Calculated properties

When monoclinic Al3La3N2O6 in Cm, #8 (+3% uniaxial strain along [010]) is calculated with MACE-MPA-0 (machine-learned potential), the strain-induced change in total energy is 6.429 meV atom⁻¹ and the σ_uniaxial (tensile > 0) is 4.473 GPa.
When orthorhombic ordered Zr0.5Ti0.5Ge in Pmn2_1, #31 is calculated with WC, the D(E) averaged from about 0.2 eV below to about 0.2 eV above E_F is 0.299 states/eV per atom.
When orthorhombic Mn2Cr2CuO8 in Cmce, #64 is calculated with PBE+U, the max. atomic spin moment m_s is 4.170 μB.
We ran DFT (PBEsol) on a nanosheet of WNbS2Se2 (+3% biaxial strain in its plane) (remark: doubtful) and found that its E_vac − E_F is 5.85 eV.
When a nanosheet of ordered PtS0.5Se1.5 is calculated with hybrid DFT (HSE06) (remark: doubtful), the E_vac − E_CBM is 4.06 eV.
When hexagonal Au4C2N3F3 in P-62m, #189 is calculated with DFT-LDA (remark: doubtful), the D(E) averaged from about 0.4 eV below to about 0.4 eV above E_F is 0.537 states/eV per atom.
We ran DFT-LDA on LiCr2O4 in Fd-3m and found that its max. atomic spin moment m_s is 2.345 μB.
We ran DFT (PBE) on monoclinic Pt5CoGe5 in P2_1/m, #11 and found that its computed E_CBM − E_VBM over the mesh k-points only (may exceed the true E_g, taken as 0 if below 0.1 eV) is 0.00 eV.
When Al2TeSe in P63mc is calculated with rev-vdW-DF2, the mean atomic volume is 28.2 Å³ per atom.
We ran DFT (PBE) on trigonal V2Pb2Te5 in P-3m1, #164 and found that its magnetic moment is 0.46 Bohr magnetons per atom.
We ran HSE06@PBE on CsGaS2-mC16 in C2/c (+2.4% biaxial strain in the (001) plane) and found that its computed band gap E_g is 3.96 eV.
When cubic perovskite CrPbO3 in Pm-3m, #221 (on the lattice of PbTiO3) is calculated with PBEsol+U, the magnetic moment is 0.40 Bohr magnetons per atom.